| compound | system | functional | result |
|---|---|---|---|
| Rh(Me-amd)(CO)2* → Rh(CH3NC(CH3)NCH2)(CO)2* + H* on Rh(111) with 10.2 O nm⁻² preadsorbed | 1.57 nm² cell, Me-amd: N,N'-dimethylacetamidinate | rev-vdW-DF2 | C-H distance in the transition state (breaking bond) 1.55 Å; magnitude of the transition state's imaginary frequency (rigid slab) 647 cm-1; net Bader charge on the adsorbate in the transition state 0.70 e; zero-point correction to the forward barrier -0.17 eV |
| cyclo[CCH2CH2CHCHCHCH2CH]_ad + O_ad → cyclo[CCH2CH2CCHCH2CHCH]_ad + OH_ad on the (100) surface of Ir | - | rev-vdW-DF2 | C-H distance in the transition state (breaking bond) 1.41 Å; H-O distance in the transition state (forming bond) 1.23 Å; magnitude of the transition state's imaginary frequency (rigid slab) 1522 cm-1; net Bader charge on the adsorbate in the transition state -0.94 e; zero-point correction to the forward barrier -0.23 eV |